Calculated properties

r2SCAN+rVV10 predicts that TlCaCl3 (space group Pnma) has a density of 4.10 g/cm³, an energy above competing phases of 8 meV/atom and a cohesive energy of 3.88 eV/atom. Experiment gives TlCaCl3 (phase not stated) a density of 3.77 g/cm³.
r2SCAN+rVV10 predicts that rhombohedral LuAgTe$_{2}$ (space group R3m) has a density of 7.28 g/cm³, an energy above competing phases of 22 meV/atom and a cohesive energy of 4.15 eV/atom. Experiment gives LuAgTe2 (trigonal, CuScS2 type, P3m1) a density of 8.06 g/cm³ (X-ray).
r2SCAN+rVV10 gives TiSi2N4 (space group P-3m1) a density of 3.73 g/cm³ and a cohesive energy of 6.21 eV/atom.
r2SCAN+rVV10 gives orthorhombic LiHS (space group Ama2) a density of 1.44 g/cm³ and a cohesive energy of 3.21 eV/atom. When LiHS (P42/mmc) is measured, the density is 1.38 g/cm³.